Computed values

SnSiO4 (Cmmm), neutral tin vacancy, under +2% of biaxial strain in the (001) plane ({001} on the underlying tetragonal axes), 24-atom cell, from the pure elements
functional: LDA
remark: doubtful: it includes the strain energy of another functional's geometry
E_form: 9.3 eV

AgAu11In2Sn2 (I4/mmm)
functional: LDA
ΔE_f: -0.1 eV per atom

La2Ni2In intermetallic (P4/mbm), neutral indium vacancy, 30-atom cell
functional: r²SCAN
density of states N(E) averaged over approximately E_F ± 0.4 eV: 0.698 states/eV per atom

tantalum niobium carbide TaNb2C3 (P-3m1), (10-10) surface plane, 8.2 Å film
functional: r2SCAN+rVV10
density of states N(E) averaged over approximately E_F ± 0.2 eV: 0.327 states/eV per atom

SnGe2SeTe2 (P3m1)
functional: LDA
remark: without LO-TO splitting
highest-frequency Γ mode without LO–TO splitting: 182 1/cm

magnesium tin bromide MgSn2Br6 (P-31m)
functional: r²SCAN
average volume per atom: 32 A^3/atom

In6AsP2Sb3 (P31m), (10-10) surface plane, 13.4 Å film
functional: GGA-PBE
conduction band minimum below the vacuum level: 4.2 eV

Sn2SSe3 (P21/m)
functional: r²SCAN
remark: doubtful
reciprocal of the direction-averaged inverse hole effective mass: 0.685 m0

Co10AgPd3 intermetallic (Pm)
functional: EAM (force field)
average volume per atom: 13 A^3/atom

hafnium tantalum silicide HfTaSi (Ima2), (010) surface plane, 12.6 Å film
functional: GGA-PBEsol
density of states N(E) averaged over approximately E_F ± 0.2 eV: 0.799 states/eV per atom

InTe (P63/mmc), P substituting for Te, 1 in 16
functional: HSEsol
remark: doubtful
net spin magnetization integrated over the cell: 0.500 μB
maximum spin magnetic moment on a single atom: 0.114 μB

Ga5AlN6 (P31m), (10-10) surface, 14.3 Å film
functional: PBEsol+D3(BJ)
conduction band minimum below the vacuum level: 3.7 eV